Calculated properties

We ran GGA-PBEsol on AuAgSb [P4/nmm] and found that its lattice constant a is 4.365 Å and its lattice constant c is 6.498 Å.
When In<sub>2</sub>Si<sub>2</sub>O<sub>7</sub>(1 1 0) [C2/m] (15.4 Å film) is calculated with DFT-LDA, the mean distance to the nearest neighbour is 1.715 Å, the distance between the film's outermost nuclei is 14.60 Å and the shortest distance between two atoms is 1.610 Å.
We ran PBE+D3(BJ) on a two-dimensional structure of Sc<sub>2</sub>BiSbSe<sub>4</sub>Te<sub>2</sub> [Cm] (1 layer) and found that its hole mass (harmonic mean over directions) is 0.410 m_e.
We ran GGA-PBE on a neutral vacant nitrogen site (next to 4 Hf and 2 Zr) in ordered Hf<sub>0.5</sub>Zr<sub>0.5</sub>N [P4/mmm] (under -0.8% of biaxial strain in the (001) plane, 32-atom cell, from the pure elements) (remark: doubtful: it includes the strain energy of another functional's geometry) and found that its defect formation energy is 3.36 eV.
When a neutral vacant lithium site (site 2 of 2) in Li<sub>2</sub>TaNbO<sub>6</sub> [R3] (40-atom cell) is calculated with HSE06 hybrid DFT, the theoretical widest gap near the Fermi level is 4.239 eV, the theoretical gap between filled and empty levels is 0.000 eV, the net spin moment of the cell is 1 μB and the largest spin moment on one atom is 0.164 μB.
We ran PET-OMAD-S (machine-learned potential) on Zn2PBr [P3m1] and found that its volume is 23.3 Å³/atom.
We ran TPSS on In<sub>4</sub>Al<sub>2</sub>P<sub>3</sub>Sb<sub>3</sub> [Cm] (remark: doubtful: it includes the strain energy of another functional's geometry) and found that its energy of formation is -0.13 eV/atom.
We ran HSE06@PBE on hafnium incorporated on the tin sublattice in 2H-SnS<sub>2</sub> (1 in 9) and found that its theoretical widest gap near the Fermi level is 1.820 eV and its theoretical gap between filled and empty levels is 1.820 eV. As measured, undoped SnS2 (P-3m1) has a band gap of 2.31 eV.